Computed values

crystal	space group	case	functional	result
Mg2Nb2O7	C2/m	-	hybrid DFT (HSE06)	volume 13 Å³ per atom
Cr5MgSe8	I-4m2, no. 119	molybdenum-for-chromium substitution (4-fold site), 1-in-10 replacement	DFT-PBEsol	substitutional energy 1.6 eV
Ti4CrN4	I4/m	-	SevenNet-l3i5 (machine-learned potential)	enthalpy of formation -1.4 eV per atom
NbTa3O6	P-1, no. 2	-	SevenNet-l3i5+D3(BJ) (machine-learned potential)	enthalpy of formation -2.4 eV per atom